{"compound": "monoclinic HfO₂", "system": "Te atom occupying an O lattice site (Te_O), on the O site with 3 Hf neighbours at a mean 2.08 Å, net spin 1 μB at charge +1 and 0 μB at charge 0", "method": "HSE06", "remark": "it has rearranged away from the named sites; one charge is never the lowest (negative U); the host also self-traps holes; such barriers missed their lab check, and real ones can be far lower", "classical hole capture barrier at charge 0 from the configuration coordinate diagram [eV]": 1.08, "hole capture barrier from Marcus theory (initial charge state 0) [eV]": 0.62}